| compound | case | functional | remark | result |
|---|---|---|---|---|
| an isolated pair of neutral He and Lu atoms | lowest electronic state found, the interaction energy over the bare nuclei's repulsion | scalar-relativistic r2SCAN | not checked against measurements | screening function (2.4 Å apart) 0.000323; screening function (2.6 Å apart) 0.000250; screening function (2.8 Å apart) 0.000191; screening function (3 Å apart) 0.000143; screening function (3.25 Å apart) 9.81e-05 |
| an isolated pair of neutral V and Hf atoms | lowest electronic state found, the interaction energy over the bare nuclei's repulsion | scalar-relativistic r2SCAN | not checked against measurements | screening function (0.7 Å apart) 0.0185; screening function (0.8 Å apart) 0.0120; screening function (0.9 Å apart) 0.00782 |
| isolated Ca⁰–Mo⁰ atom pair | lowest-lying state found, rV(r)/(Z_1Z_2) in atomic units | scalar-relativistic r2SCAN | not checked against measurements | screening function (1.2 Å apart) 0.00499; screening function (1.3 Å apart) 0.00351; screening function (1.4 Å apart) 0.00240; screening function (1.5 Å apart) 0.00161; screening function (1.6 Å apart) 0.00107; screening function (1.8 Å apart) 0.000489 |
| an isolated pair of neutral Ge and In atoms | lowest electronic state found, the interaction energy over the bare nuclei's repulsion | scalar-relativistic r2SCAN | not checked against measurements | screening function (0.8 Å apart) 0.0162; screening function (0.9 Å apart) 0.0113; screening function (1 Å apart) 0.00776; screening function (1.1 Å apart) 0.00530; screening function (1.2 Å apart) 0.00364; screening function (1.3 Å apart) 0.00251 |
| isolated Na⁰–K⁰ atom pair | lowest-lying state found, rV(r)/(Z_1Z_2) in atomic units | scalar-relativistic r2SCAN | not checked against measurements | screening function (0.9 Å apart) 0.0255; screening function (1 Å apart) 0.0202; screening function (1.1 Å apart) 0.0159; screening function (1.2 Å apart) 0.0122; screening function (1.3 Å apart) 0.00917; screening function (1.4 Å apart) 0.00682 |
| isolated Rb⁰–Os⁰ atom pair | lowest-lying state found, rV(r)/(Z_1Z_2) in atomic units | scalar-relativistic r2SCAN | not checked against measurements; lacks spin-orbit coupling, which matters here | screening function (1.8 Å apart) 0.000246; screening function (2 Å apart) 0.000101; screening function (2.2 Å apart) 1.71e-05; screening function (2.4 Å apart) -3.92e-05; screening function (2.6 Å apart) -7.78e-05 |
| isolated Ne⁰–Rb⁰ atom pair | lowest-lying state found, rV(r)/(Z_1Z_2) in atomic units | scalar-relativistic r2SCAN | not checked against measurements | screening function (1.1 Å apart) 0.00960; screening function (1.2 Å apart) 0.00740; screening function (1.3 Å apart) 0.00571; screening function (1.4 Å apart) 0.00435; screening function (1.5 Å apart) 0.00326; screening function (1.6 Å apart) 0.00241 |
| an isolated pair of neutral Be and Ba atoms | lowest electronic state found, the interaction energy over the bare nuclei's repulsion | scalar-relativistic r2SCAN | not checked against measurements | screening function (0.125 Å apart) 0.393; screening function (0.15 Å apart) 0.345; screening function (0.2 Å apart) 0.269; screening function (0.25 Å apart) 0.210; screening function (0.3 Å apart) 0.167; screening function (0.35 Å apart) 0.135 |
| isolated Ar⁰–Br⁰ atom pair | lowest-lying state found, rV(r)/(Z_1Z_2) in atomic units | scalar-relativistic r2SCAN | not checked against measurements | screening function (0.5 Å apart) 0.0669; screening function (0.6 Å apart) 0.0451; screening function (0.7 Å apart) 0.0324; screening function (0.8 Å apart) 0.0243; screening function (0.9 Å apart) 0.0184; screening function (1 Å apart) 0.0137 |
| an isolated pair of neutral Sn and I atoms | lowest electronic state found, the interaction energy over the bare nuclei's repulsion | scalar-relativistic r2SCAN | not checked against measurements | screening function (0.8 Å apart) 0.0159; screening function (0.9 Å apart) 0.0114; screening function (1 Å apart) 0.00809; screening function (1.1 Å apart) 0.00573; screening function (1.2 Å apart) 0.00411; screening function (1.3 Å apart) 0.00297 |
| isolated Mo⁰–Au⁰ atom pair | lowest-lying state found, rV(r)/(Z_1Z_2) in atomic units | scalar-relativistic r2SCAN | not checked against measurements | screening function (2.4 Å apart) -0.000109 |
| isolated Fe⁰–Ge⁰ atom pair | lowest-lying state found, rV(r)/(Z_1Z_2) in atomic units | scalar-relativistic r2SCAN | not checked against measurements | screening function (0.6 Å apart) 0.0357; screening function (0.7 Å apart) 0.0249; screening function (0.8 Å apart) 0.0173; screening function (0.9 Å apart) 0.0118; screening function (1 Å apart) 0.00805; screening function (1.1 Å apart) 0.00543 |
| isolated O⁰–Au⁰ atom pair | lowest-lying state found, rV(r)/(Z_1Z_2) in atomic units | scalar-relativistic r2SCAN | not checked against measurements | screening function (0.5 Å apart) 0.0529; screening function (0.6 Å apart) 0.0346; screening function (0.7 Å apart) 0.0227; screening function (0.8 Å apart) 0.0151; screening function (0.9 Å apart) 0.0101; screening function (1 Å apart) 0.00662 |
| isolated Xe⁰–Cs⁰ atom pair | lowest-lying state found, rV(r)/(Z_1Z_2) in atomic units | scalar-relativistic r2SCAN | not checked against measurements | screening function (0.35 Å apart) 0.0859; screening function (0.4 Å apart) 0.0683; screening function (0.45 Å apart) 0.0551; screening function (0.5 Å apart) 0.0448; screening function (0.6 Å apart) 0.0297; screening function (0.7 Å apart) 0.0211 |
| isolated Se⁰–Ag⁰ atom pair | lowest-lying state found, rV(r)/(Z_1Z_2) in atomic units | scalar-relativistic r2SCAN | not checked against measurements | screening function (0.7 Å apart) 0.0232; screening function (0.8 Å apart) 0.0164; screening function (0.9 Å apart) 0.0114; screening function (1 Å apart) 0.00774; screening function (1.1 Å apart) 0.00525; screening function (1.2 Å apart) 0.00356 |
| isolated Ca⁰–Ag⁰ atom pair | lowest-lying state found, rV(r)/(Z_1Z_2) in atomic units | scalar-relativistic r2SCAN | not checked against measurements | screening function (0.6 Å apart) 0.0424; screening function (0.7 Å apart) 0.0285; screening function (0.8 Å apart) 0.0191; screening function (0.9 Å apart) 0.0131; screening function (1 Å apart) 0.00927; screening function (1.1 Å apart) 0.00662 |
| isolated Al⁰–P⁰ atom pair | lowest-lying state found, rV(r)/(Z_1Z_2) in atomic units | scalar-relativistic r2SCAN | not checked against measurements | screening function (0.9 Å apart) 0.0243; screening function (1 Å apart) 0.0183; screening function (1.1 Å apart) 0.0138; screening function (1.2 Å apart) 0.0102; screening function (1.3 Å apart) 0.00730; screening function (1.4 Å apart) 0.00487 |
| isolated Si⁰–Ca⁰ atom pair | lowest-lying state found, rV(r)/(Z_1Z_2) in atomic units | scalar-relativistic r2SCAN | not checked against measurements | screening function (0.15 Å apart) 0.370; screening function (0.2 Å apart) 0.283; screening function (0.25 Å apart) 0.223; screening function (0.3 Å apart) 0.183; screening function (0.35 Å apart) 0.152; screening function (0.4 Å apart) 0.123 |
| an isolated pair of neutral C and Hf atoms | lowest electronic state found, the interaction energy over the bare nuclei's repulsion | scalar-relativistic r2SCAN | not checked against measurements | screening function (0.2 Å apart) 0.223; screening function (0.25 Å apart) 0.169; screening function (0.3 Å apart) 0.132; screening function (0.35 Å apart) 0.104; screening function (0.4 Å apart) 0.0821; screening function (0.45 Å apart) 0.0654 |
| isolated S⁰–Zr⁰ atom pair | lowest-lying state found, rV(r)/(Z_1Z_2) in atomic units | scalar-relativistic r2SCAN | not checked against measurements; r2SCAN's free Zr atom has a configuration that isn't the lowest in CCSD(T) | screening function (0.9 Å apart) 0.0177; screening function (1 Å apart) 0.0126; screening function (1.1 Å apart) 0.00887; screening function (1.2 Å apart) 0.00618; screening function (1.3 Å apart) 0.00425; screening function (1.4 Å apart) 0.00277 |
| isolated Ru⁰–Re⁰ atom pair | lowest-lying state found, rV(r)/(Z_1Z_2) in atomic units | scalar-relativistic r2SCAN | not checked against measurements; lacks spin-orbit coupling, which matters here | screening function (1.8 Å apart) -6.01e-05; screening function (2 Å apart) -0.000121 |
| isolated Cl⁰–Hg⁰ atom pair | lowest-lying state found, rV(r)/(Z_1Z_2) in atomic units | scalar-relativistic r2SCAN | not checked against measurements | screening function (1.3 Å apart) 0.00272; screening function (1.4 Å apart) 0.00189; screening function (1.5 Å apart) 0.00128; screening function (1.6 Å apart) 0.000830; screening function (1.8 Å apart) 0.000272; screening function (2 Å apart) -1.26e-06 |
| isolated Nb⁰–Re⁰ atom pair | lowest-lying state found, rV(r)/(Z_1Z_2) in atomic units | scalar-relativistic r2SCAN | not checked against measurements | screening function (0.35 Å apart) 0.0815; screening function (0.4 Å apart) 0.0639; screening function (0.45 Å apart) 0.0503; screening function (0.5 Å apart) 0.0394; screening function (0.6 Å apart) 0.0251; screening function (0.7 Å apart) 0.0167 |
| an isolated pair of neutral Br and Au atoms | lowest electronic state found, the interaction energy over the bare nuclei's repulsion | scalar-relativistic r2SCAN | not checked against measurements | screening function (0.8 Å apart) 0.0120; screening function (0.9 Å apart) 0.00830; screening function (1 Å apart) 0.00567; screening function (1.1 Å apart) 0.00387; screening function (1.2 Å apart) 0.00264; screening function (1.3 Å apart) 0.00178 |
| isolated Li⁰–As⁰ atom pair | lowest-lying state found, rV(r)/(Z_1Z_2) in atomic units | scalar-relativistic r2SCAN | not checked against measurements | screening function (1.4 Å apart) 0.00517; screening function (1.5 Å apart) 0.00346; screening function (1.6 Å apart) 0.00202; screening function (1.8 Å apart) 2.75e-05; screening function (2 Å apart) -0.00151 |
| isolated H⁰–Kr⁰ atom pair | lowest-lying state found, rV(r)/(Z_1Z_2) in atomic units | scalar-relativistic r2SCAN | not checked against measurements | screening function (1.2 Å apart) 0.0111; screening function (1.3 Å apart) 0.00872; screening function (1.4 Å apart) 0.00690; screening function (1.5 Å apart) 0.00544; screening function (1.6 Å apart) 0.00425; screening function (1.8 Å apart) 0.00253 |
| an isolated pair of neutral B and Pt atoms | lowest electronic state found, the interaction energy over the bare nuclei's repulsion | scalar-relativistic r2SCAN | not checked against measurements | screening function (0.5 Å apart) 0.0545; screening function (0.6 Å apart) 0.0369; screening function (0.7 Å apart) 0.0250 |
| isolated Rb⁰–Hg⁰ atom pair | lowest-lying state found, rV(r)/(Z_1Z_2) in atomic units | scalar-relativistic r2SCAN | not checked against measurements | screening function (1.4 Å apart) 0.00167; screening function (1.5 Å apart) 0.00124; screening function (1.6 Å apart) 0.000928; screening function (1.8 Å apart) 0.000537; screening function (2 Å apart) 0.000322; screening function (2.2 Å apart) 0.000198 |
| isolated He⁰–Te⁰ atom pair | lowest-lying state found, rV(r)/(Z_1Z_2) in atomic units | scalar-relativistic r2SCAN | not checked against measurements | screening function (0.35 Å apart) 0.146; screening function (0.4 Å apart) 0.119; screening function (0.45 Å apart) 0.0985; screening function (0.5 Å apart) 0.0828; screening function (0.6 Å apart) 0.0600; screening function (0.7 Å apart) 0.0435 |
| isolated Cd⁰–W⁰ atom pair | lowest-lying state found, rV(r)/(Z_1Z_2) in atomic units | scalar-relativistic r2SCAN | not checked against measurements | screening function (0.4 Å apart) 0.0620; screening function (0.45 Å apart) 0.0481; screening function (0.5 Å apart) 0.0379; screening function (0.6 Å apart) 0.0246; screening function (0.7 Å apart) 0.0165; screening function (0.8 Å apart) 0.0110 |
| an isolated pair of neutral Ru and I atoms | lowest electronic state found, the interaction energy over the bare nuclei's repulsion | scalar-relativistic r2SCAN | not checked against measurements | screening function (0.8 Å apart) 0.0155; screening function (0.9 Å apart) 0.0110; screening function (1 Å apart) 0.00795; screening function (1.1 Å apart) 0.00572; screening function (1.2 Å apart) 0.00406; screening function (1.3 Å apart) 0.00285 |
| isolated As⁰–Se⁰ atom pair | lowest-lying state found, rV(r)/(Z_1Z_2) in atomic units | scalar-relativistic r2SCAN | not checked against measurements | screening function (0.25 Å apart) 0.176; screening function (0.3 Å apart) 0.136; screening function (0.35 Å apart) 0.106; screening function (0.4 Å apart) 0.0845; screening function (0.45 Å apart) 0.0680; screening function (0.5 Å apart) 0.0550 |